binary-encounter-Bethe (BEB) theory on G0W0 levels//ωB97X-D3(BJ) predicts that gaseous GaMe3(PMe3) (name: trimethyl(trimethylphosphine)gallium) (remark: not checked against measurements) has a total electron-impact ionization cross section at 70 eV of 27.0 Å², a total electron-impact ionization cross section at 100 eV of 26.0 Å², a total electron-impact ionization cross section at 200 eV of 20.4 Å², a total electron-impact ionization cross section at 500 eV of 12.0 Å² and a total electron-impact ionization cross section at 1000 eV of 7.36 Å².

r2SCAN molecular dynamics gives one impact of a neutral 15 eV Ar atom on bare (0001) surface of β-Si3N4 in a reconstructed form (normal incidence, aimed 0.1 Å from the highest atom (N), path passing 0.10 Å from N at the top and 1.47 Å from Si 0.6 Å below the top, slab at 0 K, depth below the host's highest atom (negative above)) (remark: one trajectory, not a mean) a kinetic energy of the projectile (at 111.8 fs) of 3.30 eV, a kinetic energy of the projectile (at 125.8 fs) of 4.13 eV, a kinetic energy of the projectile (at 139.8 fs) of 4.46 eV and a kinetic energy of the projectile (at 153.8 fs) of 4.52 eV.

DFT-r2SCAN gives interstitial B in α-quartz SiO2 (P3221) (net spin 1 μB at charge 0 and 0 μB at charge -1, in a metastable form at charge -1) (remark: one charge is never the lowest (negative U); this method missed its lab check) a transition level above valence band (0/-1) of 5.12 eV and a transition level below conduction band (0/-1) of 1.48 eV.

optB88-vdW//rev-vdW-DF2 gives the reaction Ni(Me-amd)2* → Ni(CH3NC(CH3)NCH2)(Me-amd)* + H* on Ni/Si-terminated NiSi(111) precovered with 5.2 Cl per nm² (1.54 nm² cell, Me-amd: N,N'-dimethylacetamidinate) (remark: the same calculation in rev-vdW-DF2 missed its lab check on clean surfaces' barriers; the layer rearranges into a higher form than its reference, and a lower one may exist; the search may have missed a lower arrangement of the layer) an activation barrier from the adsorbed reactant of 1.18 eV, an energy of the transition state relative to the gas-phase reactant of -2.86 eV and an energy of the transition state less that on the clean surface, both relative to the gas of 0.68 eV.